Computed values

Ac2MgVO6 [R-3] was studied in r²SCAN+U, where its effective density of valence states at 300 K equals 2.1e+21 per cm³, its distance to the next valence band of its spin equals 1.40 eV and its distance to the valence top of the other spin equals 1.48 eV. Sc3BO6 [Cmc21] was studied in DFT (r2SCAN), where its energy above hull equals 56 meV/atom, its cohesive energy equals 7.04 eV/atom and its density equals 3.98 g/cm³. Within DFT (r2SCAN), Ca3GeN [Pm-3m] is found to have a nearest neighbours (Ca–N) of 2.40 Å and a nearest neighbours (Ca–Ge) of 3.39 Å. SrLaON [R3m, #160] was studied in DFT (r2SCAN), where its distance to the next valence band equals 0.00 eV. NiAuSe2 [R-3m, #166] was studied in DFT (r2SCAN), where its field gradient Vzz (Ni) equals 2.42 ×10²¹ V/m², its field gradient's asymmetry (Ni) equals 0.00, its quadrupole coupling size (Ni) equals 9.50 MHz, its highest NQR line (Ni) equals 4.75 MHz, its field gradient Vzz (Se) equals 2.87 ×10²¹ V/m² and its field gradient's asymmetry (Se) equals 0.00. Within r²SCAN+U+rVV10, KAgCoBr4 [I-4, #82] is found to have a field gradient Vzz (K) of 0.55 ×10²¹ V/m², a field gradient's asymmetry (K) of 0.00, a quadrupole coupling size (K) of 0.799 MHz, a highest NQR line (K) of 0.399 MHz, a field gradient Vzz (Ag) of 2.40 ×10²¹ V/m² and a field gradient's asymmetry (Ag) of 0.00. Within DFT (r2SCAN), Rb4SnO4 [P-1] is found to have an energy of formation of -1.62 eV per atom. Mn(AsF6)2 [I-42d, #122] was studied in r²SCAN+U, where its largest spin moment within a sphere equals 4.34 μB, its mean spin splitting in the top 1 eV of filled states equals 0.000 eV, its mean spin splitting in the bottom 1 eV of empty states equals 0.00 eV and its best other order less best altermagnet equals 0.0 meV per magnetic atom. Within DFT (r2SCAN), LaHfTaN3 [P21/m, #11] is found to have an energy of formation of -1.60 eV per atom. CaW2Al4 [I4/mmm, #139] was studied in DFT (r2SCAN), where its volume equals 17.3 Å³ per atom. Within r²SCAN+rVV10, Cs2YThS4 [P2/m] is found to have a theoretical band gap of 0.00 eV. Within DFT (r2SCAN), Na4MnN3 [C2/c, #15] is found to have a volume of 15.0 Å³ per atom. CsRb2BAs2 [C2/c, #15] was studied in hybrid DFT (HSE06), where its theoretical band gap equals 2.13 eV. Within DFT (r2SCAN), YPd9Bi2 [P4/mmm, #123] is found to have a states at the Fermi level of 0.38 per eV per atom. Y3Pd5 [Cmcm] was studied in DFT (r2SCAN), where its interband ε2 (0.5 eV) equals 63, its interband ε2 (0.75 eV) equals 36, its interband ε2 (1 eV) equals 32, its interband ε2 (1.25 eV) equals 26, its interband ε2 (1.5 eV) equals 20 and its interband ε2 (2 eV) equals 15. V2RuSi [Ama2] was studied in DFT (r2SCAN), where its colour CIELAB (L*) equals 82, its colour CIELAB (a*) equals 0.00, its colour CIELAB (b*) equals 2 and its colour CIELAB (C*) equals 2.